We ran PBEsol on Ti4HgPbC2 (P-6m2) (+0.5% biaxial strain in the (11-20) plane) and found that its strain perpendicular to the (11-20) plane is -0.253 %.
When In2CuGeO6 (P-6m2, #187) (-1.5% equibiaxial strain in (11-20)) is calculated with LDA, the strain perpendicular to the (11-20) plane is 3.857 %.
When LaCu2 (P6/mmm) (-1% biaxial strain in the (11-20) plane) is calculated with PBEsol, the strain perpendicular to the (11-20) plane is 1.039 %.
When ZnCd2Se3 (P3m1, #156) (+0.75% equibiaxial strain in (11-20)) is calculated with PBEsol, the strain perpendicular to the (11-20) plane is -0.787 %.